Q: What does r2SCAN give for titanium at the coincidence-lattice interface between Ir(111) and the N-terminated (000-1) face of wurtzite-structure AlN (preferred site, area per solute 0.77 nm², surface cell ratio 4:3, relative rotation 30°, residual AlN strain 1% / 1%) (remark: an idealized interface, with no sites tried inside the AlN)?
A: The d_min(Ti-Ir) at the Ti solute is 2.58 Å, the d_min(Ti-Al) at the Ti solute is 2.67 Å, the d_min(Ti-N) at the Ti solute is 2.70 Å, the Bader charge of solute Ti is 1.63 e and the Voronoi volume of the Ti solute is 13.9 Å³.